DFT results

DFT-PBEsol gives monoclinic Cd₂SSe (#8) (ordering with Cm symmetry, 44% of pairs unlike) a theoretical energy gap of 0.71 eV.

PET-OMAD-S (machine-learned potential) predicts that orthorhombic Ga₂InP₃ (#36) (+2% strain applied along the [100] axis) has a volume per atom of 22.0 A^3/atom.

DFT (LDA) predicts that a free-standing 2D crystal of ReWNbS₆ (+1% in-plane uniaxial strain perpendicular to the shortest lattice vector) has an ionization potential of 5.97 eV.

DFT-r2SCAN gives monoclinic Mn₂LiF₇ (#15) a net magnetic moment μ of 0.80 μB per atom.